DFT results

Formula  Space group  Method  Result
orthorhombic Cs2MnSnTe4  #70  r2SCAN+rVV10  total magnetic moment per atom 0.00 μB/atom
rhombohedral LiFe6Ge4  #166  DFT-r2SCAN  shear modulus G 68 GPa; Young's modulus of elasticity 172 GPa
rhombohedral Sc5N4  #166  r2SCAN, at 300 K with vibrations  mean atomic volume at T = 300 K (r²SCAN, lattice vibrations included) 13.06 Å³/atom
rhombohedral CdGa4Sb4Se  #160  DFT-HSE06  minimum direct CB1–CB2 splitting near the CBM (HSE06, up to 5 eV) 0.21 eV